DFT results

Q: What does r2SCAN+rVV10 give for C$_{15}$H$_{12}$BrN$_3$O (space group P2$_1$)?
A: The mean Bader charge (C) is 0.06 e, the mean Bader charge (H) is 0.07 e, the mean Bader charge (O) is -1.18 e, the mean Bader charge (N) is -0.14 e and the mean Bader charge (Br) is -0.11 e.

Q: What does r2SCAN+rVV10 give for LaLi$_2$CsI$_6$ (space group R$\bar{3}$)?
A: The mean Bader charge (Cs) is 0.85 e, the mean Bader charge (Li) is 0.91 e, the mean Bader charge (La) is 1.90 e and the mean Bader charge (I) is -0.76 e.